DFT results

Hf2Ta3C5 (space group No. 12) (-2% uniaxial strain parallel to [010]) was studied in GGA-PBE, where its longest distance from Hf to its first shell of neighbours equals 2.312 Å and its mean transverse strain equals 0.308 %.
Mo3ReS4Se4 (space group P3m1) (+2% biaxial strain in the (0001) plane) was studied in GFN1-xTB (tight binding) (remark: doubtful: it relaxed to a cell whose proportions differ from the given one's by over 8%), where its density of states within about 0.4 eV of the Fermi level equals 0.266 states/eV per atom, its energy relative to the unstrained cell equals 7.234 meV/atom and its mean in-plane stress, positive in tension equals 3.139 GPa.
Within SevenNet-0 (machine-learned potential), T-La2CuO4 (space group No. 139) ((001) in-plane biaxial strain of +1%) is found to have an energy relative to the unstrained cell of 1.991 meV/atom and a mean in-plane stress, positive in tension of 2.244 GPa.
Within PET-OMAD-S (machine-learned potential), ZrCuPb (space group P63/mmc) (+2.4% biaxial strain in the (0001) plane) is found to have an energy relative to the unstrained cell of 11.18 meV/atom and a mean in-plane stress, positive in tension of 3.639 GPa.
ordered InTe0.75S0.25 (space group No. 65) ((001) in-plane biaxial strain of +0.8%) was studied in GGA-PBE, where its longest distance from In to its first shell of neighbours equals 3.683 Å and its strain normal to the (001) plane equals -0.515 %.
Within GGA-PBEsol, LiNbO3 (space group No. 127) is found to have an energy relative to the Pm-3m structure of -63.85 meV/atom.
Within GGA-PBEsol, ordered TaW0.5Mo0.5P2 (space group No. 25) is found to have a density of states within about 0.2 eV of the Fermi level of 0.433 states/eV per atom.
BaSrZr2O6 (space group Cmcm) (+1.6% biaxial strain in the (001) plane) was studied in mBJ (remark: doubtful), where its hole mass (harmonic mean over directions) equals 3.889 m_e.
NaCd (space group No. 59) was studied in revPBE, where its density of states within about 0.2 eV of the Fermi level equals 0.389 states/eV per atom.
Within GGA-PBEsol, hexagonal diamond Si (space group P63/mmc) (+2.4% uniaxial strain along [1-100]) is found to have an energy relative to the unstrained cell of 5.811 meV/atom and a uniaxial stress, positive in tension of 3.915 GPa.
Within PET-OMat-S+D3(BJ) (machine-learned potential), ordered Zn0.5Hg0.5I2 (space group No. 115) ((001) in-plane biaxial strain of -1.2%) is found to have an energy relative to the unstrained cell of 0.939 meV/atom and a mean in-plane stress, positive in tension of -0.336 GPa.
FeCo3PdNi3 (space group No. 115) was studied in SevenNet-0 (machine-learned potential), where its elastic constant C44 equals 90.95 GPa, its Poisson's ratio (Hill average) equals 0.371, its longitudinal speed of sound in a polycrystal equals 5.483 km/s, its transverse speed of sound in a polycrystal equals 2.480 km/s and its elastic Debye temperature equals 369.5 K.
tetragonal HfO2 ((001) in-plane biaxial strain of +0.75%) was studied in GGA-PBE (remark: without LO-TO splitting), where its highest zone-center phonon frequency equals 646 cm⁻¹. In the lab, unstrained HfO2 (monoclinic, P21/c) shows a highest zone-centre phonon of 774 cm⁻¹ (highest Raman-active mode, Raman spectroscopy).
Ag5PS4I2 (space group No. 38) (+2% (001) biaxial strain, out-of-plane dimension fixed) was studied in GGA-PBE, where its calculated band gap equals 1.0 eV.
YLaCo2Si2 (space group No. 99) (under 4 GPa) was studied in GGA-PBE, where its density of states within about 0.2 eV of the Fermi level equals 0.753 states/eV per atom.
Within r²SCAN, cubic KCdF3 (space group No. 221) (under 12 GPa) is found to have a lattice constant a of 4.196 Å, a density of 4.687 g/cm³, a mean distance to the nearest neighbour of 2.272 Å, a shortest distance from K to its first shell of neighbours of 2.967 Å, a longest distance from K to its first shell of neighbours of 2.967 Å and a change in volume of -12.43 %.